Computed values

crystal & space group & theory & electronic permittivity & refractive index & birefringence & reflectance below the gap & electronic polarisability [Å³ per formula unit] & measured \\
\hline
Ho₂O₂(CN₂) & P-3m1, #164 & HSE06 & 3.68 & 1.92 & 0.290 & 0.099 & 10.7 & - \\
ZnSiO3 & Ibam & HSE06 & 2.70 & 1.64 & 0.080 & 0.059 & 5.33 & ZnSiO3 (amorphous): refractive index 1.65 (at 589 nm) \\